First-principles data

[r2SCAN+rVV10] O-covered Ge(100) at 9.4 O atoms/nm², starting from the clean p(2×2) buckled-dimer surface, reaction H2O(g) → O(surface) + H2(g), cell area 1.28 nm² (remark: this method missed its lab check on metals; a rebuilt layer, which a real surface needn't reach): average ΔE of reaction over the coverage range from zero to the present coverage = -0.33 eV
[binary-encounter-Bethe (BEB) theory on Hartree-Fock orbitals with an ωB97M-V threshold] gaseous ClCN, name: cyanogen chloride (remark: not checked against measurements): electron ionization (EI) cross-section peak energy = 81 eV
[RPBE on rescaled r2SCAN geometries] MoP (P6̄m2), unsupported 1.13-nm-thick nanosheet with (112̄0) faces, made, 7-atomic-layer film with current flowing along [11̄00] at 300 K (remark: not checked against measurements; functionals differ widely on its moments; very sensitive to the Fermi level): width-normalised Sharvin conductance GSh/W = 3.21 G₀/nm, conductance per unit cross-section in the ballistic limit = 0.218 ×10¹⁵ S/m², per-area ballistic conductance ratio (G/A)/(G/A)_bulk = 0.365, electrical conductivity normalized to the bulk value for the same constant relaxation time = 0.123
[LAK] Mo2IrB2 (Pnnm), r2SCAN structure, axes c < a < b: product of bulk resistivity and electron mean free path for current along a, with constant mean free path = 18.9 ×10⁻¹⁶ Ω m², ρ₀λ product along b (constant mean free path approximation) = 11.6 ×10⁻¹⁶ Ω m², product of bulk resistivity and electron mean free path for current along c, with constant mean free path = 16.3 ×10⁻¹⁶ Ω m², product of bulk resistivity and electron mean free path ρ0λ (constant λ, conductivity averaged over directions) = 15.0 ×10⁻¹⁶ Ω m²
[scalar-relativistic MP2] V + Ga system (two neutral atoms in free space), lowest state found, impact parameter b = 0, vs. Ecm (remark: not checked against measurements; less sure, as one determinant describes the pair poorly; far from CCSD(T), as second order isn't enough): apsis of the collision at 10 eV = 1.509 angstrom
[rev-vdW-DF2] antiparallel HfSe₂ (top)/ZrSe₂ (bottom) bilayer during a lateral shift from AbC AcB to AbC BaC stacking, stacking written from the bottom layer up, anion sites capitalized, lattice mismatch fully accommodated by strain (remark: not checked against measurements; sensitive to the choice of valence shells): interlayer binding energy (in AbC AcB stacking) = 18.83 meV/Å², sliding barrier (out of AbC AcB stacking) = 14.55 meV per unit cell, sliding barrier per area (out of AbC AcB stacking) = 1.194 meV/Å², sliding barrier (out of AbC BaC stacking) = 11.73 meV per unit cell, peak interlayer shear stress (out of AbC AcB stacking) = 269 MPa
[transition-state theory on HSE06-D3(BJ)//r2SCAN+rVV10] (2×1)-reconstructed Si₀.₅Ge₀.₅(100) with each dimer atom capped by one H, reaction Ge-H* + SiH2Cl2 → Ge-Cl* + SiH3Cl, 1.22 nm² supercell, gas pressure 10 Pa (remark: r2SCAN+rVV10 missed its lab check on sticking probabilities; one random arrangement of the alloy): Arrhenius parameter Ea for the rate constant from the adsorbed state at 250 °C = 1.35 eV, common logarithm of the forward reaction rate coefficient (per second, from the adsorbed state) at 250 °C = -0.7, log10(k_−1/s⁻¹) for the reverse step at 250 °C = 1.0, decadic logarithm of the reaction probability per incident molecule at 250 °C = -13.1
[B2GP-PLYP-D3(BJ)//ωB97X-D3(BJ)] gaseous IrCp(PF3), name: (cyclopentadienyl)(trifluorophosphine)iridium (remark: not checked against measurements): vertical photodetachment energy of the anion = 2.35 eV
[HSE06] monoclinic HfO₂, Ta incorporated on the Hf sublattice, charge 0, spin 1/2, about C1 symmetry, nucleus: O with 2 Hf at 2.04 to 2.14 Å and 1 Ta at 2.05 Å, 2.05 Å from the atom with the most spin: oxygen-17 hyperfine interaction tensor eigenvalue closest to zero = -2.82 MHz, ¹⁷O principal hyperfine coupling constant (middle by magnitude) = 7.02 MHz, principal component of A(¹⁷O) with the largest absolute value = 7.40 MHz, core correction A1c to the ¹⁷O Fermi-contact hyperfine coupling = 0.84 MHz
[r2SCAN+rVV10] a-InGaZnO₄ slab with 6.9 surface OH per nm², reaction [C6H6N]* + MoO2Cl2 → Cl* + [C6H6N]MoO2Cl at a full inhibitor layer of aniline (bound by aniline + OH* → C6H6N* + H2O; 4.3 per nm²), less one molecule per cell,, supercell area of 1.16 nm² (remark: not checked against measurements; in the adsorbed product the ligand only bridges to the surface; one patch of a glass that a learned potential made; the slab has a lower form): reaction energy with the products still adsorbed, referenced to the separated reactants = -0.68 eV
[RPBE on r2SCAN+rVV10 geometries] single Cr atom on Se-deficient freestanding monolayer 1H-WSe₂, two neighbouring Se atoms removed from the top surface (remark: not checked against measurements; assumes that the spin changes freely): permeation barrier through the sheet from the upper side, relative to the adsorption site where the atom lands = 2.73 eV, Eb(bottom→top) through the sheet, referenced to the landing site = 1.11 eV
[r2SCAN] amorphous InGaZnO_x (In/Ga/Zn molar ratio 5/1/6), O atom (bonded to 2 In and 1 Zn; 2.89 Å from the defect) at interstitial H (charge +1; as a hydroxyl; nearest metals Zn at 2.6 Å, In at 2.7 Å, In at 2.7 Å, In at 2.9 Å and Zn at 2.9 Å) (remark: not checked against measurements; a learned potential made the glass; without the cell's charged background, about 0.2 eV higher per unit of positive charge; with the core hole its sign may differ): ΔEB(O 1s, initial state) with respect to the pristine-film O average = -0.25 eV, initial-state O 1s core-level shift (CLS) from the same atom's binding energy in the pristine structure = -0.01 eV
[PBEsol on rescaled r2SCAN geometries] RuAl (Pm3̄m) (remark: not checked against measurements): bulk ballistic G/A along [111] (T = 300 K) = 1.39 ×10¹⁵ S/m²
[HSE06 ΔSCF on r2SCAN geometries] amorphous InGaZnO_x (In/Ga/Zn molar ratio 4/2/3), In atom (neighbours O at 2.06, 2.12, 2.14, 2.14 and 2.17 Å; nearest metal Ga at 2.87 Å; 2.61 Å from the defect) at interstitial H (charge +1; as a hydroxyl; nearest metals Zn at 2.5 Å, In at 2.6 Å, In at 2.9 Å, In at 3.1 Å and Ga at 3.2 Å) (remark: not checked against measurements; a learned potential made the glass; without the cell's charged background, about 0.2 eV higher per unit of positive charge): EB(In 3d) − ⟨EB(In 3d, defect-free film)⟩ = 0.42 eV
[r2SCAN ΔSCF on r2SCAN+rVV10 geometries] dried non-crystalline SiO₂ with strained, surface-exposed Si and free OH at an areal density of 1.4 nm⁻², surface Si atom (bonded to 3 O, and to N of the adsorbate; 1.3 Å below the adsorbate-free surface's top heavy atom; one of 3 alike) beside reacted Hf(NEtMe)4 (split into C6H16HfN2 (on O and Si) and 2 × C3H8N (on Si)), θ = 0.69 nm⁻² (remark: its lab check passed, but had no case like this; one small patch, and a learned potential made the glass; the surface is metastable, as it has a lower form; other products may be lower): Si 2p3/2 binding energy (referenced to the vacuum level of the adsorbate-free surface, calibrated to one measured line) = 107.69 eV, ΔBE(Si 2p3/2) vs. the substrate peak = -1.13 eV, initial-state term of ΔEB(Si 2p3/2) relative to the substrate line = -0.85 eV, ΔBE_final(Si 2p3/2) vs. substrate peak = -0.28 eV
[r2SCAN+rVV10] Mo(110) under 3% of biaxial compression: workfunction = 4.89 eV